Calculated properties

formula; symmetry; case; functional; remark; result
trigonal GaBP2; P3m1, no. 156; -; WC; -; computed direct band gap 0.902 eV
LuTaO4; P2/c; -0.75% uniaxial strain along [100]; DFT (PBE); doubtful; electron effective mass 1.55 m0